Simulation summary

r2SCAN+rVV10 on rev-vdW-DF2 geometries gives an ordered monolayer of the carboxylic acid C5H10O2 (R-COOH → RCOO* + ½ H2, R = butyl) on bare Co(0001) (3.81 molecules per nm², 1 per cell) (remark: not checked against measurements; uncertain by about 0.2 μB) a spin moment of the ferromagnetic slab after coating minus that before of 0.4 μB per molecule.